| Crystal | System | Method | Remark | WF shift vs. uncoated substrate [eV] |
|---|---|---|---|---|
| (0001) face of bare ruthenium | ordered monolayer of the carboxylic acid C5H10O2 (R-COOH → RCOO* + ½ H2, R = butyl), 5.29 molecules/nm², 1 per cell | r2SCAN+rVV10 on rev-vdW-DF2 geometries | this kind of calculation missed its lab check; such changes were mostly too negative | -1.86 |
| (110) face of bare molybdenum | ordered monolayer of the carboxylic acid C19H38O2 (R-COOH → RCOO* + ½ H2, R = octadecyl), 4.09 molecules/nm², 2 per cell | BEEF-vdW on rev-vdW-DF2 geometries | this kind of calculation missed its lab check; such changes were mostly too negative; a carboxylate has bent over, and binds through its carbon too | -0.72 |
| bare W(110) | ordered monolayer of the thiol C12H26S (R-SH → RS* + ½ H2, R = dodecyl), 4.72 molecules per nm², 1 per cell | optB88-vdW on rev-vdW-DF2 geometries | this kind of calculation missed its lab check; such changes were mostly too negative; noisy by about 0.05 eV | -2.23 |
| (111) face of bare copper | ordered monolayer of the thiol C11H22S (R-SH → RS* + ½ H2, R = undec-10-enyl), 5.21 molecules/nm², 2 per cell | BEEF-vdW on rev-vdW-DF2 geometries | this kind of calculation missed its lab check; without the metal adatoms that real thiolates bind; such changes were mostly too negative | -0.94 |